Relaxed structures from a DFT study of a Si vacancy near the interface of HfO2/SiO2 on Si(110)

They can include metastable forms and reference structures, such as a clean host or a free molecule. Learned potentials proposed many of the starting structures, and made any amorphous part.

A periodic cell (H4Hf34O130Si121, charge +1, net moment 1 μB), relaxed in r2SCAN:
289
Lattice="10.8885 0 0 0 11.549 0 -0.6497 0.8591 35.8661" pbc="T T T"
Si 2.372 5.863 0.175
Si 2.521 9.877 0.246
Si 8.001 6.009 0.292
Si 1.149 7.924 0.328
Si 6.693 7.986 0.268
Si 6.74 3.974 0.364
Si 7.879 10.052 0.35
Si 6.471 0.393 0.536
Si 8.083 2.058 0.526
Si 2.561 2.154 0.48
Si 1.21 0.241 0.564
Si 1.076 3.955 0.553
Si 3.899 5.974 2.094
Si 5.277 7.92 2.184
Si 3.858 9.816 2.232
Si 5.329 4.08 2.289
Si 9.316 5.991 2.301
Si 10.696 7.932 2.307
Si 9.294 9.872 2.295
Si 5.151 0.222 2.417
Si 9.416 2.106 2.43
Si 3.903 2.196 2.397
Si 10.751 0.176 2.466
Si 10.672 4.065 2.47
Si 2.567 5.995 4.129
Si 6.63 4.075 4.249
Si 7.954 6.015 4.228
Si 1.165 7.903 4.233
Si 6.582 7.917 4.17
Si 2.554 9.798 4.216
Si 7.953 9.837 4.242
Si 1.23 0.196 4.325
Si 6.582 0.217 4.28
Si 7.962 2.125 4.269
Si 2.519 2.175 4.295
Si 1.18 4.103 4.337
Si 5.244 4.063 6.147
Si 3.878 5.973 6.123
Si 5.243 7.885 6.096
Si 5.225 0.236 6.207
Si 10.707 0.202 6.18
Si 9.346 2.138 6.184
Si 10.677 4.09 6.244
Si 9.354 6.02 6.166
Si 10.736 7.927 6.191
Si 3.916 9.832 6.161
Si 9.335 9.827 6.163
Si 3.824 2.179 6.252
Si 7.805 5.966 7.905
Si 1.201 0.217 8.058
Si 6.621 0.193 8.104
Si 8.011 2.105 8.121
Si 6.596 3.993 8.108
Si 2.546 5.983 8.098
Si 1.247 7.936 8.094
Si 6.569 7.927 8.06
Si 7.991 9.794 8.106
Si 2.585 9.86 8.102
Si 2.397 2.252 8.185
Si 0.949 4.238 8.29
Si 10.692 11.567 9.885
Si 9.383 1.95 10.028
Si 3.835 2.161 10.045
Si 5.268 4.024 10.038
Si -0.023 7.671 10.045
Si 5.243 7.892 9.984
Si 9.38 9.602 10.015
Si 5.252 11.778 10.01
Si 3.905 5.948 10.058
Si 3.917 9.85 10.07
Si 10.485 5.232 10.254
Si 8.322 5.782 11.46
Si 6.867 7.742 11.663
Si 2.241 2.285 11.796
Si 6.889 3.967 11.764
Si 1.118 11.767 11.76
Si 1.339 7.938 11.929
Si 6.665 11.726 11.884
Si 8.123 2.006 11.996
Si 8.062 9.762 11.962
Si 2.576 9.915 12.031
Si 0.948 4.264 12.095
Si 2.614 6.001 12.062
Si 3.762 2.418 13.54
Si 5.419 4.102 13.512
Si 5.119 0.495 13.618
Si 9.265 5.993 13.625
Si 5.552 7.969 13.603
Si 4.221 9.908 13.748
Si -0.129 11.738 13.709
Si 4.173 6.036 13.831
Si -0.059 7.77 13.774
Si 9.53 9.692 13.874
Si 9.228 1.915 14.129
Si 10.428 4.032 14.139
H 8.112 6.265 14.531
O 1.25 0.372 14.645
H 5.785 0.898 14.867
O 6.519 8.329 14.868
O 3.275 2.848 15.085
O 5.669 3.902 15.172
O 0.806 7.699 15.2
O 3.62 5.519 15.322
O 8.843 9.356 15.341
O 8.246 1.514 15.408
O 4.022 9.555 15.356
O 0.25 4.291 15.622
Si 4.155 4.035 15.846
Si 7.329 9.248 15.923
O 6.864 10.809 16.013
Si 1.314 11.507 16.197
O 0.508 10.109 16.269
Si 0.951 8.579 16.547
Si 7.615 0.587 16.616
O 2.795 11.298 16.786
Si 3.513 9.843 16.852
O 0.563 1.06 17.046
O 2.458 8.634 17.136
Si -0.134 4.51 17.173
O 9.391 5.381 17.33
O 7.163 8.523 17.334
O 4.087 3.893 17.426
O 6.523 1.398 17.518
O 8.784 11.63 17.619
O -0.025 8.055 17.691
O 10.437 3.136 17.953
O 1.049 5.261 17.984
O 4.548 9.9 18.092
Si 0.496 1.915 18.39
O 7.046 5.906 18.612
Si 8.635 5.768 18.688
O 1.947 2.32 18.998
Si 6.51 1.804 19.102
O 8.984 7.344 19.134
Hf 6.846 7.947 19.177
Si 10.485 8.011 19.241
O 7.299 3.176 19.318
Hf 3.659 3.717 19.35
Hf 9.122 11.142 19.496
O -0.114 1.032 19.64
Si 1.243 5.536 19.596
O 5.005 2.054 19.748
O 4.769 7.902 19.663
Si 4.226 9.48 19.652
O 2.829 5.569 19.822
O 7.72 9.629 19.871
O 7.266 0.621 19.963
O 0.579 6.976 19.99
O 10.384 9.452 19.971
O 8.994 4.996 20.068
O 2.73 9.809 20.11
O 0.567 4.35 20.458
O 5.024 4.791 20.494
Hf 6.998 4.555 20.718
O 5.234 10.126 20.736
O 6.712 6.73 20.999
Hf 1.609 1.482 21.075
O 3.001 2.969 21.136
Hf 4.495 6.648 21.424
O 9.034 11.3 21.53
Hf 6.913 10.771 21.605
O 3.175 12.039 21.78
Hf 10.096 4.665 21.914
Hf 4.591 2.111 21.985
O 6.393 3.065 22.049
O 3.087 7.971 22.008
O 0.723 11.211 21.987
O 9.548 7.453 22.08
Hf 2.488 10.006 22.131
Hf 9.995 9.441 22.23
O 8.077 5.033 22.519
O 7.792 9.216 22.589
O 5.658 12.012 22.624
O 9.446 2.881 22.677
O 1.015 2.175 22.829
O 3.401 5.579 22.792
Hf 7.739 7.132 22.806
O 0.948 8.79 22.94
O 0.524 5.552 22.977
O 5.607 7.407 23.095
Hf 10.137 0.887 23.232
Hf 1.78 6.986 23.448
O 3.755 2.894 23.724
Hf 7.579 2.919 23.745
O 3.786 10.027 23.747
O 8.231 0.985 23.887
O 9.787 10.496 23.891
O 5.98 4.693 24.437
Hf 4.012 4.838 24.531
Hf 4.878 8.499 24.617
O 6.288 10.131 24.625
Hf 4.971 11.684 24.577
Hf 1.904 2.3 24.744
O 6.046 1.885 24.791
O 8.335 6.747 24.75
O 3.329 7.129 24.829
O 0.182 1.153 25.012
O 3.127 0.773 25.257
O 2.075 4.283 25.267
O 0.677 6.814 25.357
Hf 8.277 10.545 25.411
O 7.958 3.529 25.643
Hf 7.149 5.456 26.009
O 5.86 7.09 25.994
O 9.726 9.237 26.013
Hf 9.794 7.353 26.123
O 8.863 12.04 26.489
O 3.886 5.42 26.646
O 4.506 9.245 26.594
O 5.27 11.815 26.637
Hf 6.448 2.349 26.738
Hf 1.742 5.682 26.8
O 1.592 2.055 26.885
O 7.369 9.825 27.071
Hf -0.115 12.073 27.053
O 4.398 2.57 27.183
O 8.574 6.149 27.331
Hf 3.248 0.801 27.408
O 6.226 4.284 27.397
O 1.73 10.845 27.378
Hf 4.452 7.344 27.456
O 0.133 4.675 27.57
O 2.439 7.554 27.604
Hf 5.726 10.209 27.916
O -0.133 7.422 27.992
Hf 1.112 9.049 28.265
Hf 4.392 4.184 28.415
O 6.804 1.665 28.53
O -0.436 1.759 28.493
O 2.452 4.563 28.473
O -0.512 10.458 28.481
Hf 1.03 3.052 28.698
O 5.339 8.51 28.94
Hf 9.763 5.682 28.978
O 4.895 6.064 29.027
O 4.289 11.44 29.015
O 2.625 1.839 29.262
O 8.244 4.632 29.733
O 8.022 11.303 29.656
Si 9.488 10.642 29.833
Si 7.297 1.17 29.973
O 0.187 4.343 30.139
O 1.722 8.979 30.081
O 4.668 3.298 30.318
O 9.183 9.175 30.339
Hf 4.093 1.142 30.585
O 8.333 2.199 30.642
Hf 5.342 7.224 30.632
O 9.74 6.745 30.659
O 6.018 0.922 30.925
O -0.495 11.478 30.878
O 7.21 7.527 31.046
Si 8.159 3.752 31.077
Si 8.769 7.897 31.207
O 3.978 8.405 31.383
Si 2.383 8.494 31.493
O 0.412 2.312 31.652
Si 0.039 3.898 31.707
Si 5.176 4.054 31.712
O 4.806 5.6 31.713
O 6.773 3.908 31.889
O 1.783 7.044 31.907
Si -0.244 0.896 32.128
O 9.378 4.09 32.12
O 3.264 11.786 32.126
O 1.088 4.659 32.677
O 1.977 9.508 32.679
O 4.407 3.119 32.827
O 8.971 8.332 32.76
O 9.259 1.116 32.937
Si 2.255 11.03 33.135
O 0.827 11.779 33.128
Si 1.277 6.2 33.174
O -0.184 6.636 33.69
Si 9.565 7.687 34.088
Si 4.332 3.077 34.449
Si 8.941 1.171 34.506
O 2.26 6.414 34.478
O 2.73 10.951 34.705
O 8.109 2.507 34.925
O 2.79 3.093 34.945
O 8.416 6.888 34.91
H 5.136 8.805 34.948
O 8.168 11.348 34.925
O 5.005 1.708 35.021
O 5.094 4.425 34.969
O 10.225 8.848 35.014
O -0.537 1.298 35.249
H -0.536 4.633 35.297

A periodic cell (H4Hf34O130Si121, charge +2), relaxed in HSE06:
289
Lattice="10.8885 0 0 0 11.549 0 -0.6497 0.8591 35.8661" pbc="T T T"
Si 2.357 5.866 0.176
Si 2.511 9.875 0.237
Si 7.989 6.017 0.267
Si 1.138 7.926 0.322
Si 6.679 7.99 0.259
Si 7.862 10.055 0.342
Si 6.738 3.979 0.36
Si 6.467 0.401 0.532
Si 8.078 2.063 0.522
Si 2.549 2.153 0.48
Si 1.205 0.236 0.562
Si 1.07 3.956 0.555
Si 3.893 5.976 2.082
Si 5.263 7.925 2.172
Si 3.853 9.817 2.216
Si 5.318 4.082 2.277
Si 9.307 5.998 2.257
Si 10.685 7.939 2.291
Si 9.285 9.877 2.282
Si 5.141 0.224 2.407
Si 9.415 2.11 2.425
Si 3.898 2.197 2.393
Si 10.742 0.179 2.46
Si 10.657 4.074 2.463
Si 2.566 6.001 4.113
Si 6.567 7.911 4.146
Si 6.619 4.087 4.225
Si 7.95 6.021 4.162
Si 1.167 7.907 4.203
Si 2.555 9.8 4.2
Si 7.937 9.833 4.221
Si 1.234 0.191 4.306
Si 6.581 0.223 4.257
Si 7.947 2.138 4.25
Si 2.507 2.174 4.285
Si 1.187 4.106 4.312
Si 10.698 0.193 6.146
Si 9.362 2.135 6.145
Si 5.246 4.074 6.139
Si 3.87 5.98 6.103
Si 9.315 6.014 6.056
Si 5.271 7.874 6.105
Si 10.724 7.903 6.137
Si 3.939 9.818 6.126
Si 9.339 9.812 6.125
Si 5.204 0.246 6.164
Si 3.82 2.205 6.229
Si 10.664 4.11 6.2
Si 1.22 0.227 8.002
Si 7.961 2.123 8.04
Si 6.626 4.06 8.046
Si 8.059 5.936 8.015
Si 6.637 7.84 8.021
Si 1.236 7.97 8.038
Si 7.969 9.774 8.045
Si 6.608 11.71 8.049
Si 2.523 6 8.086
Si 2.607 9.865 8.061
Si 2.375 2.279 8.166
Si 0.905 4.274 8.263
Si 9.74 5.718 9.665
Si -0.153 11.576 9.844
Si -0.104 7.816 9.938
Si 5.296 7.852 9.944
Si 9.151 1.703 10.009
Si 3.901 2.141 9.977
Si 5.315 4.025 9.991
Si 3.924 5.924 10.014
Si 9.313 9.695 9.971
Si 3.932 9.791 10.031
Si 5.264 11.735 9.964
Si 8.334 5.834 11.601
Si 2.297 2.05 11.694
Si 6.853 7.75 11.694
Si 6.888 4.01 11.758
Si 1.097 11.602 11.768
Si 6.665 11.728 11.846
Si 1.235 7.804 11.884
Si 8.113 2.053 12.045
Si 2.636 5.936 12.011
Si 2.559 9.756 11.976
Si 8.056 9.769 11.958
Si 1.387 3.954 12.494
Si 5.07 0.497 13.543
Si 3.768 2.492 13.534
Si 5.423 4.156 13.507
Si 5.537 8.002 13.615
Si 9.357 5.891 13.7
Si 4.175 9.898 13.725
Si -0.13 11.658 13.723
Si 4.157 6.071 13.823
Si -0.064 7.723 13.807
Si 9.512 9.638 13.876
Si 9.254 1.853 14.153
Si 10.521 3.923 14.23
O 1.246 11.881 14.637
H 8.256 6.025 14.696
H 5.671 0.903 14.831
O 6.499 8.324 14.881
O 3.287 2.86 15.078
O 5.659 3.933 15.153
O 0.842 7.726 15.192
O 3.601 5.526 15.292
O 8.813 9.336 15.327
O 4.015 9.628 15.341
O 8.243 1.493 15.398
O 0.272 4.21 15.71
Si 4.153 4.06 15.851
Si 7.305 9.254 15.935
O 6.855 10.823 15.974
Si 1.304 11.509 16.208
O 0.5 10.111 16.287
Si 7.617 0.572 16.627
Si 0.967 8.586 16.558
O 2.781 11.316 16.796
Si 3.518 9.873 16.855
O 0.559 1.094 17.012
O 2.482 8.648 17.107
Si -0.145 4.473 17.25
O 9.384 5.347 17.343
O 7.144 8.55 17.345
O 4.08 3.913 17.417
O 6.538 1.399 17.516
O 8.787 11.599 17.601
O 0.011 8.039 17.696
O 10.417 3.105 18.018
O 1.038 5.242 18.019
O 4.545 9.921 18.09
Si 0.506 1.891 18.4
O 7.048 5.921 18.601
Si 8.631 5.766 18.696
O 1.951 2.302 18.994
Si 6.523 1.807 19.107
O 8.997 7.342 19.11
Hf 6.85 7.948 19.199
Si 10.496 8 19.245
O 7.301 3.182 19.312
Hf 3.669 3.714 19.363
Hf 9.124 11.121 19.495
O -0.085 0.977 19.623
Si 1.242 5.526 19.627
O 5.018 2.056 19.739
O 4.777 7.919 19.661
Si 4.243 9.497 19.658
O 2.827 5.557 19.828
O 7.74 9.623 19.876
O 7.283 0.621 19.953
O 0.583 6.97 20
O 10.393 9.441 19.963
O 8.987 5.001 20.072
O 2.756 9.826 20.125
O 0.561 4.348 20.481
O 5.025 4.796 20.492
Hf 6.995 4.553 20.724
O 5.273 10.137 20.715
O 6.713 6.733 20.994
Hf 1.617 1.455 21.083
O 3.011 2.948 21.121
Hf 4.493 6.656 21.436
O 9.046 11.291 21.519
Hf 6.931 10.781 21.619
O 3.18 12.036 21.806
Hf 10.089 4.671 21.935
Hf 4.593 2.108 22.004
O 3.092 7.976 22.013
O 0.729 11.203 21.989
O 6.395 3.065 22.05
O 9.548 7.459 22.093
Hf 10.003 9.443 22.242
Hf 2.494 10 22.151
O 8.071 5.041 22.508
O 7.797 9.219 22.592
O 5.658 12.008 22.631
O 9.45 2.898 22.714
O 1.018 2.161 22.821
O 3.404 5.585 22.79
Hf 7.741 7.132 22.813
O 0.956 8.788 22.947
O 0.523 5.556 22.982
O 5.613 7.402 23.093
Hf 10.14 0.89 23.251
Hf 1.783 6.982 23.458
O 3.757 2.901 23.719
Hf 7.571 2.906 23.759
O 3.788 10.016 23.763
O 8.223 0.979 23.859
O 9.794 10.502 23.894
O 5.978 4.683 24.45
Hf 4.014 4.854 24.541
Hf 4.89 8.489 24.631
O 6.286 10.121 24.632
Hf 4.966 11.673 24.588
Hf 1.911 2.305 24.745
O 8.334 6.719 24.748
O 6.049 1.868 24.804
O 3.342 7.109 24.826
O 0.194 1.166 25.012
O 3.13 0.782 25.257
O 2.092 4.285 25.271
O 0.694 6.804 25.358
Hf 8.276 10.525 25.424
O 7.946 3.516 25.651
Hf 7.147 5.442 26.018
O 5.861 7.082 25.999
O 9.689 9.193 25.993
Hf 9.801 7.32 26.118
O 8.896 12.021 26.466
O 4.51 9.229 26.596
O 5.248 11.805 26.642
O 3.892 5.419 26.66
Hf 6.437 2.344 26.752
Hf 1.752 5.683 26.814
O 1.599 2.056 26.887
O 7.361 9.856 27.092
Hf -0.099 12.078 27.055
O 4.405 2.565 27.211
O 8.584 6.132 27.326
Hf 3.245 0.803 27.414
O 6.227 4.275 27.41
O 1.731 10.84 27.378
Hf 4.456 7.34 27.468
O 0.142 4.679 27.579
O 2.445 7.55 27.61
Hf 5.71 10.21 27.925
O -0.123 7.414 27.981
Hf 1.115 9.045 28.274
Hf 4.397 4.19 28.429
O 6.823 1.631 28.521
O -0.424 1.764 28.488
O 2.457 4.562 28.479
O -0.497 10.466 28.489
Hf 1.034 3.055 28.7
O 5.33 8.51 28.947
Hf 9.763 5.677 28.984
O 4.901 6.067 29.038
O 4.28 11.437 29.017
O 2.627 1.837 29.266
O 8.246 4.633 29.742
O 8.047 11.304 29.687
Si 9.513 10.654 29.847
Si 7.305 1.163 29.976
O 0.185 4.338 30.146
O 1.735 8.966 30.083
O 4.667 3.298 30.333
O 9.225 9.185 30.348
Hf 4.094 1.141 30.585
O 8.323 2.203 30.647
O 9.725 6.75 30.65
Hf 5.35 7.233 30.642
O 6.018 0.914 30.911
O -0.468 11.49 30.888
O 7.212 7.572 31.045
Si 8.157 3.754 31.081
Si 8.775 7.914 31.202
O 3.978 8.397 31.399
Si 2.387 8.498 31.5
O 0.414 2.323 31.679
Si 0.034 3.904 31.714
Si 5.18 4.059 31.72
O 4.823 5.605 31.716
O 6.774 3.909 31.894
O 1.774 7.06 31.931
Si -0.234 0.903 32.142
O 9.374 4.093 32.123
O 3.273 11.801 32.138
O 1.076 4.673 32.683
O 1.984 9.525 32.671
O 4.408 3.136 32.839
O 8.989 8.339 32.754
O 9.265 1.109 32.945
Si 2.263 11.04 33.136
O 0.838 11.792 33.143
Si 1.27 6.207 33.186
O -0.184 6.639 33.723
Si 9.556 7.69 34.085
Si 8.931 1.164 34.506
Si 4.327 3.089 34.455
O 2.254 6.414 34.492
O 2.728 10.944 34.709
O 8.11 2.503 34.934
O 8.385 6.899 34.877
H 5.121 8.826 34.941
O 8.145 11.349 34.921
O 5 1.722 35.029
O 2.79 3.099 34.962
O 5.084 4.433 34.981
O 10.202 8.843 35.029
O -0.558 1.278 35.269
H -0.55 4.633 35.308

A periodic cell (H4Hf34O130Si121, charge +1, net moment 1 μB), relaxed in HSE06:
289
Lattice="10.8885 0 0 0 11.549 0 -0.6497 0.8591 35.8661" pbc="T T T"
Si 2.364 5.874 0.194
Si 7.994 6.026 0.281
Si 1.141 7.933 0.335
Si 6.686 8.002 0.275
Si 2.516 9.884 0.252
Si 6.743 3.987 0.371
Si 7.873 10.066 0.359
Si 6.475 0.411 0.547
Si 8.086 2.073 0.535
Si 2.559 2.162 0.496
Si 1.21 0.247 0.575
Si 1.078 3.963 0.573
Si 3.9 5.986 2.095
Si 5.27 7.936 2.187
Si 3.859 9.828 2.228
Si 5.325 4.09 2.288
Si 9.312 6.006 2.268
Si 10.687 7.949 2.301
Si 9.289 9.889 2.298
Si 5.151 0.234 2.422
Si 9.416 2.12 2.441
Si 3.904 2.205 2.408
Si 10.746 0.191 2.471
Si 10.664 4.083 2.479
Si 2.571 6.01 4.125
Si 6.623 4.094 4.239
Si 7.955 6.03 4.174
Si 1.173 7.917 4.212
Si 6.575 7.924 4.161
Si 2.56 9.812 4.211
Si 7.943 9.848 4.239
Si 1.236 0.203 4.32
Si 6.582 0.236 4.281
Si 7.955 2.147 4.271
Si 2.512 2.185 4.299
Si 1.189 4.116 4.332
Si 3.878 5.99 6.114
Si 9.324 6.024 6.065
Si 5.277 7.886 6.12
Si 10.729 7.917 6.146
Si 3.944 9.832 6.135
Si 9.347 9.83 6.143
Si 10.707 0.215 6.166
Si 5.208 0.26 6.195
Si 9.353 2.15 6.178
Si 5.253 4.081 6.156
Si 10.669 4.117 6.219
Si 3.816 2.217 6.25
Si 1.216 0.238 8.036
Si 6.653 4.044 8.049
Si 8.067 5.936 8.023
Si 6.654 7.847 8.029
Si 1.245 7.984 8.046
Si 8.002 2.117 8.106
Si 2.522 6.008 8.088
Si 7.972 9.791 8.059
Si 2.609 9.881 8.065
Si 6.626 11.741 8.063
Si 2.362 2.298 8.186
Si 0.883 4.304 8.303
Si 9.78 5.707 9.649
Si 10.689 11.631 9.848
Si -0.117 7.828 9.931
Si 5.303 7.853 9.946
Si 9.391 2.003 10.009
Si 3.911 2.145 9.979
Si 5.332 4.027 9.993
Si 3.935 5.923 10.008
Si 9.338 9.726 9.971
Si 3.943 9.796 10.028
Si 5.274 11.737 9.975
Si 8.348 5.814 11.58
Si 2.303 2.041 11.693
Si 6.871 7.742 11.688
Si 1.097 11.596 11.74
Si 6.908 3.983 11.764
Si 1.235 7.799 11.867
Si 8.048 9.775 11.941
Si 6.665 11.742 11.866
Si 8.13 2.015 11.982
Si 2.638 5.933 12.002
Si 2.556 9.75 11.963
Si 1.395 3.946 12.484
Si 5.062 0.474 13.546
Si 3.774 2.479 13.535
Si 5.431 4.146 13.501
Si 5.54 7.994 13.6
Si 9.368 5.884 13.681
Si 4.162 9.882 13.713
Si -0.128 11.662 13.698
Si 4.163 6.061 13.811
Si -0.066 7.726 13.786
Si 9.508 9.641 13.848
Si 9.239 1.852 14.104
Si 10.524 3.91 14.209
O 1.241 11.869 14.636
H 8.268 6.017 14.679
H 5.636 0.869 14.851
O 6.484 8.319 14.888
O 3.292 2.855 15.085
O 5.664 3.933 15.157
O 0.833 7.736 15.185
O 3.604 5.526 15.291
O 8.813 9.337 15.312
O 3.986 9.598 15.333
O 8.252 1.486 15.384
O 0.265 4.197 15.705
Si 4.157 4.06 15.84
Si 7.309 9.248 15.918
O 6.857 10.816 15.99
Si 1.298 11.505 16.201
O 0.484 10.116 16.313
Si 0.952 8.586 16.55
Si 7.623 0.577 16.606
Si 3.503 9.857 16.841
O 2.774 11.305 16.797
O 0.566 1.097 17.013
O 2.461 8.642 17.122
Si -0.145 4.466 17.236
O 9.386 5.345 17.348
O 7.159 8.544 17.338
O 4.083 3.919 17.415
O 6.546 1.403 17.508
O 8.787 11.611 17.604
O -0.005 8.027 17.688
O 10.417 3.107 18.027
O 1.038 5.233 18.016
O 4.536 9.904 18.078
Si 0.506 1.891 18.395
O 7.049 5.912 18.61
Si 8.633 5.761 18.697
O 1.951 2.304 18.997
Si 6.527 1.806 19.095
O 8.992 7.337 19.119
Hf 6.852 7.948 19.178
Si 10.493 7.997 19.236
O 7.303 3.18 19.316
Hf 3.668 3.712 19.346
Hf 9.127 11.124 19.483
O -0.082 0.978 19.624
Si 1.241 5.524 19.62
Si 4.238 9.491 19.644
O 5.02 2.055 19.734
O 4.778 7.914 19.661
O 2.827 5.556 19.827
O 7.284 0.621 19.948
O 7.737 9.623 19.871
O 0.58 6.968 19.995
O 10.39 9.436 19.96
O 8.988 4.998 20.078
O 2.752 9.818 20.123
O 0.563 4.35 20.485
O 5.022 4.791 20.491
Hf 6.994 4.553 20.72
O 5.264 10.14 20.702
O 6.708 6.73 20.996
Hf 1.618 1.458 21.076
O 3.013 2.947 21.119
Hf 4.493 6.652 21.425
O 9.045 11.291 21.515
Hf 6.928 10.777 21.599
O 3.18 12.033 21.799
Hf 10.089 4.673 21.933
Hf 4.595 2.105 21.99
O 3.092 7.973 22.014
O 0.729 11.202 21.987
O 6.395 3.064 22.051
O 9.545 7.456 22.095
Hf 2.492 9.999 22.143
Hf 9.998 9.44 22.233
O 8.069 5.038 22.512
O 7.792 9.218 22.585
O 5.66 12.005 22.625
O 9.451 2.896 22.71
O 1.018 2.159 22.82
O 3.403 5.584 22.79
Hf 7.735 7.132 22.808
O 0.953 8.787 22.941
O 0.521 5.557 22.984
O 5.609 7.402 23.094
Hf 10.14 0.887 23.243
Hf 1.783 6.983 23.453
O 3.757 2.897 23.716
Hf 7.573 2.907 23.755
O 3.787 10.017 23.758
O 8.228 0.982 23.865
O 9.791 10.499 23.888
O 5.975 4.683 24.45
Hf 4.011 4.848 24.535
Hf 4.885 8.49 24.627
O 6.283 10.121 24.632
Hf 4.967 11.673 24.581
Hf 1.91 2.301 24.74
O 8.33 6.721 24.747
O 6.05 1.868 24.801
O 3.338 7.112 24.827
O 0.195 1.16 25.009
O 3.13 0.78 25.256
O 2.09 4.282 25.269
O 0.691 6.804 25.358
Hf 8.275 10.528 25.418
O 7.944 3.518 25.649
Hf 7.144 5.445 26.015
O 5.859 7.084 25.999
O 9.687 9.195 25.991
Hf 9.798 7.321 26.116
O 8.897 12.02 26.466
O 4.505 9.23 26.594
O 5.248 11.807 26.639
Hf 6.433 2.346 26.748
O 3.89 5.418 26.657
Hf 1.751 5.681 26.81
O 1.598 2.055 26.885
O 7.359 9.857 27.086
Hf -0.099 12.078 27.053
O 4.402 2.566 27.209
O 8.582 6.132 27.324
Hf 3.244 0.803 27.413
O 6.224 4.277 27.408
O 1.729 10.839 27.378
Hf 4.453 7.34 27.466
O 0.142 4.681 27.578
O 2.441 7.548 27.61
Hf 5.709 10.21 27.921
O -0.129 7.419 27.981
Hf 1.111 9.044 28.276
Hf 4.396 4.19 28.432
O 6.821 1.639 28.518
O -0.427 1.767 28.483
O 2.457 4.559 28.476
O -0.498 10.468 28.49
Hf 1.032 3.056 28.703
O 5.331 8.509 28.943
Hf 9.762 5.679 28.985
O 4.898 6.068 29.036
O 4.279 11.438 29.015
O 2.624 1.835 29.265
O 8.246 4.632 29.737
O 8.041 11.306 29.677
Si 9.507 10.657 29.846
Si 7.302 1.165 29.973
O 0.185 4.344 30.144
O 1.73 8.963 30.084
O 4.661 3.298 30.336
O 9.217 9.188 30.346
Hf 4.091 1.141 30.589
O 8.321 2.204 30.644
O 9.719 6.755 30.646
Hf 5.347 7.233 30.643
O 6.015 0.914 30.907
O -0.481 11.498 30.887
O 7.209 7.575 31.046
Si 8.156 3.754 31.079
Si 8.772 7.919 31.208
O 3.974 8.398 31.391
Si 2.383 8.496 31.504
O 0.409 2.326 31.667
Si 0.034 3.908 31.715
Si 5.176 4.058 31.727
O 4.822 5.605 31.712
O 6.772 3.91 31.888
O 1.773 7.059 31.935
Si -0.24 0.909 32.144
O 9.373 4.096 32.117
O 3.274 11.799 32.136
O 1.077 4.676 32.68
O 1.986 9.529 32.669
O 4.41 3.138 32.846
O 8.99 8.346 32.755
O 9.265 1.12 32.952
Si 2.263 11.043 33.142
O 0.84 11.795 33.13
Si 1.265 6.21 33.196
O -0.197 6.635 33.707
Si 9.557 7.696 34.091
Si 8.941 1.174 34.521
Si 4.334 3.095 34.469
O 2.245 6.423 34.496
O 2.724 10.951 34.711
O 8.122 2.514 34.944
O 8.382 6.913 34.879
O 8.158 11.359 34.932
O 5.01 1.728 35.035
O 2.797 3.107 34.97
O 5.097 4.44 34.98
H 5.135 8.838 34.952
O 10.22 8.846 35.021
O -0.536 1.287 35.259
H -0.533 4.645 35.317
